Simulation summary

Q: What does r²SCAN+SOC give for GaF3·3H2O [R3m]?
A: The VB spin splitting is 0.00 meV and the conduction-electron spin splitting is 0.00 meV.

Q: What does HSE give for C16H6N4O4 [P21]?
A: The computed VBM–CBM gap is 1.94 eV.

Q: What does r²SCAN give for Na5TaO5 [C2/c]?
A: The effective electron mass in the b direction is 0.50 m_0, the electron effective mass along an axis tilted 10 degrees from [101] is 0.56 m_0 and the electron effective mass along an axis tilted 17 degrees from [10−1] is 0.58 m_0.

Q: What does r²SCAN give for VGaAsO [P4/nmm] (remark: metallic, and in good metals electrons carry most of the heat)?
A: The Pugh's ductility index (B/G) is 2.82, the longitudinal wave velocity is 4.71 km/s, the transverse wave speed cT is 2.31 km/s, the mean sound velocity vm is 2.60 km/s, the Debye temperature is 296 K and the amorphous limit of the lattice thermal conductivity is 0.76 W/m·K.

Q: What does r²SCAN give for Pt2B [P21/c]?
A: The unscreened plasma energy of the conduction electrons is 5.85 eV, the smallest eigenvalue of the unscreened plasma frequency tensor is 5.52 eV, the quasi-static Q_LSPR (−ε1/ε2) at 633 nm is 0.31, the total solar absorptance of an opaque surface is 38 %, the T_lum (film thickness 10 nm) is 28 % and the spectral extent of optical hyperbolicity is 0.00 eV.

Q: What does r²SCAN give for V4AuGaC2 [P-6m2]?
A: The D(EF) is 0.47 per eV per atom.

Q: What does r²SCAN give for Ti2RhPdAl2 [P-6m2]?
A: The unscreened plasma frequency is 3.39 eV, the RMS Fermi velocity is 3.45 ×10⁵ m/s, the resistivity–mean free path product (ρλ) is 15.7 ×10⁻¹⁶ Ω m², the lowest plasma frequency ωp is 3.25 eV, the maximum plasma frequency is 3.65 eV and the resistivity scaling figure of merit ρλ for the best axis is 12.6 ×10⁻¹⁶ Ω m².

Q: What does r²SCAN give for Sc2Co2In [Cmmm]?
A: The ε1 at 633 nm is 1.5 and the imaginary part of the dielectric function at 633 nm is 17.